[DFT-r2SCAN] La₅Ag₄Al intermetallic (#123), (1 1 0) slab, 10.6 Å thick: DOS within ~0.2 eV of EF = 0.943 states/eV per atom
[r2SCAN+SOC] Pt₅Pd intermetallic (#123): computed energy band gap = 0.0 eV
[r2SCAN+rVV10] CrNi₅ intermetallic (#123) (remark: doubtful): magnetic moment per atom = 0.6 Bohr magnetons per atom
[DFT-HSE06] BaBOF3 (P21/c), Si substituting for B, 1 in 8: computed max. energy gap near EF = 3.889 eV, computed energy of the lowest unoccupied state relative to the highest occupied state = 2.685 eV, M_tot per cell = 1 μB, highest spin moment of any atom = 0.114 μB
[DFT-HSE06] SrPd3P (Pm), C substituting for P, 1 in 6: DOS within ~0.4 eV of EF = 0.295 states/eV per atom
[GAM] BaIrSbO₆(112̄0) (#149), 8.0 Å thick: conduction band minimum below the vacuum level = 5.3 eV
[rVV10] ZrSe2Br2 (P-1): computed lowest direct band-gap energy E_dir = 1.186 eV
[DFT-HSE06] BaBi₃ intermetallic (#221), Si(Bi), on 1 of 24 sublattice sites (remark: doubtful: it includes the strain energy of another functional's geometry): substitution energy = 1.6 eV
[DFT-PBEsol] Ni2InGa2, (10-10) film, about 11 Å thick (on the ordered crystal's own axes), with Zn for the outermost Ga: DOS within ~0.2 eV of EF = 0.485 states/eV per atom
[DFT-PBEsol] HfAuCuZn (F-43m), (110) surface, 6.7 Å film: DOS within ~0.2 eV of EF = 0.660 states/eV per atom
[DFT-HSE06] vanadium hafnium tantalum carbide (VHfTaC₃) (#107), (1 0 0) slab, 4.7 Å thick: DOS within ~0.2 eV of EF = 0.279 states/eV per atom
[DFT-PBEsol] Cs₂PtCl₂Br₂ (#25): formation enthalpy = -1.4 eV per atom
[HISS] Mg₃YCu₃ intermetallic (#176), (0001) slab, 6.5 Å thick (remark: doubtful: it includes the strain energy of another functional's geometry): surface energy σ = 1.0 J m-2
[DFT-r2SCAN] HfTa4Si3 (I4/mcm), (100) surface, 10.0 Å film: surface energy σ = 2.6 J m-2
[r2SCAN+rVV10] A15 Cr3Pt (Pm-3n), Mn substituting for Pt, 1 in 8: DOS within ~0.4 eV of EF = 1.242 states/eV per atom
[DFT (LDA)] MoOI₄ (#87): formation enthalpy = -1.3 eV per atom
[DFT-r2SCAN] lanthanum nickel antimonide (LaNiSb) (#194), (112̄0) slab, 6.5 Å thick: conduction band minimum below the vacuum level = 3.4 eV
[TM] Ag₇Al intermetallic (#225), Alᵢ⁰, 32-atom host supercell: DOS within ~0.4 eV of EF = 0.290 states/eV per atom
[r2SCAN+D3(BJ)+SOC] TaIrZn₂ intermetallic (#119), (1 0 0) slab, 8.3 Å thick: computed energy band gap = 0.0 eV
[r2SCAN+rVV10] strontium vanadium nitride (Sr₂VN₃) (#15), (0 0 1) slab, 6.1 Å thick: computed lowest direct band-gap energy E_dir = 2.008 eV
[DFT-r2SCAN] HfTiAs (I4/mmm): volume = 17 Å³ per atom
[HSE12] Zn2PAt (I-42d), (110) surface, 8.5 Å film: computed energy band gap = 3.1 eV
[HSE03] CsLiTeCl₆(112̄0) (#149), 9.9 Å thick: computed lowest direct band-gap energy E_dir = 2.263 eV
[r2SCAN50] magnesium cadmium zinc telluride (MgCd₂Zn₃Te₆) (#25), Se(Te) (site 3 of 6), on 1 of 12 sublattice sites: computed max. energy gap near EF = 4.390 eV, computed energy of the lowest unoccupied state relative to the highest occupied state = 4.390 eV
[DFT-r2SCAN] magnesium arsenide (MgAs₂) (#98), Be(Mg), on 1 of 16 sublattice sites: substitution energy = 1.4 eV
[DFT-r2SCAN] Pt₃Ag₅ intermetallic (#123), V(Pt)⁰ (next to 4 Ag and 8 Pt), 32-atom host supercell: DOS within ~0.4 eV of EF = 0.645 states/eV per atom
[MACE-MPA-0 (machine-learned potential)] yttrium scandium hafnium phosphide (YScHf₂P₄) (#10), Nᵢ⁰, 32-atom supercell, referenced to the pure elements: formation energy E_f = 0.5 eV
[PET-OMAD-S (machine-learned potential)] Zn2NBr (Pna21), (100) surface, 15.5 Å film: surface energy σ = 0.6 J m-2
[DFT-r2SCAN] magnesium mercury zinc sulfide (MgHgZn₂S₄) (#160), (112̄0) slab, 9.8 Å thick: surface energy σ = 0.4 J m-2
[DFT-PBEsol] yttrium platinum phosphide (Y₂Pt₈P) (#8), V(Pt)⁰ (site 5 of 5), 33-atom supercell, referenced to the pure elements: formation energy E_f = 1.9 eV
[DFT-HSE06] hafnium gold zinc nitride (Hf₄AuZnN₂) (#187), (112̄0) slab, 8.0 Å thick: work function = 3.3 eV
[BLYP] lanthanum iridium antimonide (LaIrSb) (#157), V(Sb)⁰, 27-atom supercell, referenced to the pure elements (remark: doubtful: it includes the strain energy of another functional's geometry): formation energy E_f = 0.6 eV